CLuOs₂Si (space group Cmcm, #63), ion: H, by: interstitial, directions: 1 by a search for hops corrected in HSE06 (with a learned potential, which alone relaxed some or all structures) => HSE06 diffusion barrier for interstitial hydrogen along the most favourable path 0.35 eV
alpha-quartz germanium oxide (space group P3₂21, #154), ion: H, by: interstitial, directions: 1 by a search for hops corrected in HSE06 (with a learned potential, which alone relaxed some or all structures) => HSE06 diffusion barrier for interstitial hydrogen along the most favourable path 0.29 eV
GdLuO₃ (space group Pnma, #62) by a search for hops corrected in HSE06 (with a learned potential, which alone relaxed some or all structures) => HSE06 diffusion barrier for interstitial hydrogen along the most favourable path 0.56 eV
Li₂CrO₄ (dilithium chromate) (space group Fd3̄m, #227), ion: H, by: interstitial, directions: 1 by a search for hops corrected in HSE06 (with a learned potential, which alone relaxed some or all structures) => HSE06 diffusion barrier for interstitial hydrogen along the most favourable path 0.14 eV